First-principles data

| formula | symmetry | case | functional | remark | surface energy [J/m²] |
|---|---|---|---|---|---|
| Sn2Al2GaRhSc3(010) surface | Amm2 | film thickness 17.9 Å | r2SCAN meta-GGA | - | 1.06 |
| NaGeSb(10-10) surface | P63mc | film thickness 13.9 Å | DFT-LDA | doubtful: it includes the strain energy of another functional's geometry | 0.73 |